Crystal	Symmetry	System	Theory	Remark	Result	measured
Cs3H2F	Cmcm	-	HSE06	-	reflectance at 589 nm 6.034 %; refractive index at 589 nm 1.651; extinction coefficient k at 589 nm 0.000; refractive index at 193 nm 1.645; extinction coefficient k at 193 nm 0.570	-
SnPtNi6	P4/mmm, #123	-	SOGGA	-	reflectance at 589 nm 68.06 %; refractive index at 589 nm 2.164; extinction coefficient k at 589 nm 4.134; refractive index at 193 nm 1.423; extinction coefficient k at 193 nm 1.978	-
In2GaP2As	Immm	at 10 GPa	r2SCAN	-	reflectance at 589 nm 42.87 %; refractive index at 589 nm 4.415; refractive index at 193 nm 1.040; extinction coefficient k at 193 nm 2.082	-
PtNO2F6	Cmmm, #65	P = 6 GPa	rev-vdW-DF2	-	reflectance at 589 nm 15.90 %; refractive index at 589 nm 2.142; extinction coefficient k at 589 nm 0.562; refractive index at 193 nm 2.353; extinction coefficient k at 193 nm 0.848	-
MoSiO2	P3m1, #156	-	r2SCAN+rVV10	-	reflectance at 589 nm 77.30 %; refractive index at 589 nm 1.108; extinction coefficient k at 589 nm 3.884; refractive index at 193 nm 1.933; extinction coefficient k at 193 nm 1.336	-
Cu2ZnSnS4	Ama2, #40	-	r2SCAN	-	reflectance at 589 nm 22.62 %; refractive index at 589 nm 2.646; extinction coefficient k at 589 nm 0.620; refractive index at 193 nm 2.476; extinction coefficient k at 193 nm 1.690	Cu2ZnSnS4 (I-4): refractive index = 2.715 (at 400 nm, 300 K, spectroscopic ellipsometry)
SnSi5C2	Pmm2, #25	+1.8% shear, axes [010] and [100]	r2SCAN	-	reflectance at 589 nm 57.19 %; refractive index at 589 nm 3.630; extinction coefficient k at 589 nm 3.533; refractive index at 193 nm 1.038; extinction coefficient k at 193 nm 2.613	-
URu2Si2	I4/mmm, #139	-	PBEsol	not the ground state	reflectance at 589 nm 60.60 %; refractive index at 589 nm 4.212; extinction coefficient k at 589 nm 3.949; refractive index at 193 nm 2.274; extinction coefficient k at 193 nm 1.845	-